Calculated properties

Formula, Symmetry, System, Method, Result, measured
MgZn2O3, #44, -, r²SCAN, lattice thermal conductivity along a at 300 K by the Boltzmann equation in r2SCAN 39.60 W/(m K); lattice thermal conductivity along b at 300 K by the Boltzmann equation in r2SCAN 29.00 W/(m K); lattice thermal conductivity along c at 300 K by the Boltzmann equation in r2SCAN 32.46 W/(m K); free path beyond which half of the heat is carried at 300 K by the Boltzmann equation in r2SCAN 118.9 nm; mean lattice thermal conductivity with one isotope of each element at 300 K by the Boltzmann equation in r2SCAN 36.29 W/(m K); share of the heat-carrying phonons' scattering that is by four-phonon collisions at 300 K by the Boltzmann equation in r2SCAN 7.3 %, -
In2Al3Sb5, Cmc21, -, r²SCAN+rVV10, net magnetic moment 0.00 μB per atom, -
Ni2Mn8N9, Cmmm, -, r²SCAN, density 6.42 g/cm³; energy above competing phases 42 meV/atom; cohesive energy 4.57 eV/atom; states at Fermi level 0.28 per eV per atom, -
PtHfO4, P2/c, -, Boltzmann equation in r²SCAN, "share of the lattice thermal conductivity that is tunnelling between modes at 300 K by the Boltzmann equation in r2SCAN 1.11 %; ratio of the best direction's lattice thermal conductivity to the worst's at 300 K by the Boltzmann equation in r2SCAN 1.32; lattice thermal conductivity in its worst direction at 300 K by the Boltzmann equation in r2SCAN 17.39 W/(m K); mean width of the phonons, as a share of their frequency, at 300 K by the Boltzmann equation in r2SCAN 0.85 %; mean lattice thermal conductivity at 300 K by the Boltzmann equation in r2SCAN 19.30 W/(m K)", -
B1 MgO, -, -, r²SCAN, "share of the positive part of the expansion at 300 K that modes with a negative Grüneisen parameter cancel, by r2SCAN 0.00 %; mean linear thermal expansion at 300 K in the full quasi-harmonic approximation by r2SCAN 11.2 10⁻⁶/K", linear thermal expansion coefficient = 13 10⁻⁶/K (mean up to 1000 C)
Sc2Au3Ga5, #36, -, r²SCAN, shear modulus 41 GPa; Young's modulus 110 GPa, -
ordered MgSe0.75S0.25, #215, (2 1 0) surface, r²SCAN, surface energy 0.89 J/m², -
Ag5Cd4Ga9Te20, R3, -, r²SCAN+rVV10, density 5.95 g/cm³; cohesive energy 2.91 eV/atom, -
Cu3VO6, #36, -, r²SCAN+U, theoretical least direct gap 1.32 eV, -
Li2Mg3Ge2Te6, R-3m, -, HSE, theoretical least direct gap 1.93 eV; theoretical band gap with spin-orbit coupling 1.45 eV, -
RbAuAl2Te4, #15, -, r²SCAN, formation energy -0.61 eV per atom, -
Mg2In3AlO8, C2/m, -, r²SCAN, bulk modulus 167 GPa, -